Relaxed structures from a DFT study of these cases:
- bulk wurtzite Al0.67Sc0.33N; ordered alloy with zigzag chains of the rarer cation, stress-free
- bulk rock-salt TiN; stress-free
- a shorted capacitor of wurtzite Al0.67Sc0.33N (0001) between Ti-ended TiN(111) electrodes; 8 cation planes thick, ordered alloy with zigzag chains of the rarer cation, rock-salt TiN strained to fit the film, single domain

They can include metastable forms, forms that only their symmetry keeps from distorting, and reference structures, such as a clean host or a free molecule. Many lattices were held, and may come from another functional. Learned potentials proposed many of the starting structures, and made any amorphous part.

A periodic stack of film and electrode (16 Al, 36 N, 1 O, 8 Sc and 16 Ti atoms), relaxed in r2SCAN+rVV10 with its third lattice vector free:
77
Lattice="5.6364 0 0 -2.8182 4.9051 0 -2.6683 0.0193 30.2705" pbc="T T T"
N 2.956 1.842 1.747
N 0.14 3.065 1.75
N -2.965 4.905 2.075
Sc -0.84 4.906 2.245
Al -0.934 1.693 2.442
Al 1.885 3.213 2.444
N -1.017 1.802 4.297
N 1.802 3.104 4.298
N -0.751 4.905 4.41
Sc -2.845 4.905 4.766
Al 2.846 1.667 4.91
Al 0.028 3.238 4.91
N 2.915 1.77 6.781
N 0.097 3.134 6.781
N -2.941 4.904 6.921
Sc -0.871 4.905 7.335
Al -0.933 1.672 7.376
Al 1.885 3.232 7.378
N -1.008 1.772 9.252
N 1.811 3.131 9.256
N -0.788 4.904 9.476
Sc -2.878 4.906 9.836
Al 2.852 1.688 9.876
Al 0.03 3.214 9.876
N 2.937 1.791 11.747
N 0.112 3.109 11.747
N -2.95 4.905 11.98
Sc -0.836 4.904 12.271
Al -0.937 1.692 12.397
Al 1.88 3.209 12.381
N 1.799 3.099 14.248
N -1.017 1.796 14.28
N -0.749 4.902 14.388
Sc -2.844 4.886 14.714
Al 2.831 1.667 14.883
Al 0.037 3.244 14.882
N 2.889 1.766 16.776
N 0.09 3.144 16.774
N -2.954 4.892 16.808
Al -0.929 1.638 17.216
Al 1.886 3.262 17.403
Sc -0.919 4.903 17.409
O -0.924 1.656 19.031
Ti -2.349 2.454 20.194
Ti 0.502 2.463 20.2
Ti -3.73 4.889 20.18
Ti -0.918 4.911 20.415
N -3.741 3.278 21.449
N -2.312 0.83 21.457
N 0.473 0.835 21.457
N -0.927 3.257 21.456
Ti -0.925 1.642 22.691
Ti 1.896 1.659 22.711
Ti -2.349 4.093 22.705
Ti 0.499 4.09 22.714
N -2.333 2.461 23.995
N 0.481 2.458 24.001
N -3.743 4.915 23.987
N -0.925 4.91 23.998
Ti -2.329 0.82 25.282
Ti 0.477 0.813 25.281
Ti -3.742 3.285 25.285
Ti -0.931 3.273 25.276
N -0.91 1.636 26.54
N 1.882 1.643 26.496
N -2.347 4.084 26.531
N 0.481 4.125 26.511
Ti -2.345 2.435 27.704
Ti 0.495 2.528 27.71
Ti -0.939 4.921 27.697
Ti -3.734 4.912 27.772
N -0.953 3.131 29.325
N 1.873 1.801 29.353
N -3.514 4.922 29.985
Al 0.123 1.679 30.174
Al -2.703 3.254 30.178
Sc 0.056 4.921 30.194

A periodic stack of film and electrode (16 Al, 36 N, 1 O, 8 Sc and 16 Ti atoms), relaxed in r2SCAN+rVV10 with its third lattice vector free:
77
Lattice="5.6364 0 0 -2.8182 4.9051 0 -2.4537 -1.5223 30.0242" pbc="T T T"
Sc 1.53 4.869 0.18
N 0.197 3.149 1.649
N 2.968 1.815 1.663
N -0.173 0.009 2.139
Sc 1.905 0.015 2.277
Al -0.909 1.743 2.435
Al 1.912 3.197 2.484
N -1.041 1.854 4.277
N 1.778 3.1 4.312
N 2.055 0.021 4.393
Sc -0.057 0.027 4.772
Al 2.834 1.683 4.936
Al 0.008 3.262 4.937
N 2.9 1.787 6.796
N 0.076 3.155 6.797
N -0.147 0.021 6.907
Sc 1.923 0.02 7.376
Al -0.951 1.689 7.417
Al 1.867 3.254 7.41
N -1.022 1.79 9.288
N 1.796 3.153 9.283
N 2.013 0.019 9.48
Sc -0.069 0.018 9.9
Al 2.831 1.703 9.925
Al 0.014 3.241 9.924
N 2.911 1.804 11.79
N 0.093 3.145 11.79
N -0.141 0.022 12.008
Sc 1.961 0.022 12.386
Al -0.953 1.715 12.443
Al 1.866 3.235 12.445
N -1.036 1.822 14.304
N 1.782 3.132 14.305
N 2.042 0.024 14.497
Sc -0.07 0.025 14.84
Al 2.834 1.71 14.962
Al 0.015 3.243 14.963
N -2.734 1.827 16.836
N 0.084 3.129 16.838
N -0.199 0.028 16.907
Sc 1.899 0.026 17.427
Al -0.952 1.678 17.464
Al -3.769 3.28 17.462
Ti -0.864 0.021 19.998
Ti -2.325 2.461 20.038
Ti 0.507 2.499 20.037
Ti 1.927 0.024 20.198
N -2.282 0.843 21.263
N 0.504 0.858 21.261
N -3.716 3.303 21.252
N -0.906 3.28 21.266
Ti 0.504 -0.789 22.51
Ti 3.337 -0.793 22.511
Ti -0.896 1.662 22.503
Ti 1.923 1.672 22.507
N -0.9 0.033 23.803
N 1.921 0.03 23.808
N -2.305 2.481 23.808
N 0.51 2.483 23.801
Ti -2.308 0.845 25.097
Ti 0.503 0.854 25.079
Ti -3.726 3.305 25.079
Ti -0.899 3.295 25.093
N -2.305 -0.794 26.321
N 0.506 -0.788 26.285
N -3.724 1.679 26.305
N -0.896 1.672 26.32
Ti 1.913 0.036 27.521
Ti -0.883 0.013 27.554
Ti -2.327 2.505 27.6
Ti 0.527 2.493 27.589
N 0.523 -0.796 28.891
O -2.308 -0.68 28.995
N -3.757 1.658 28.953
N -0.883 1.631 29.051
Al 0.538 0.759 29.842
Al -2.376 0.946 29.891
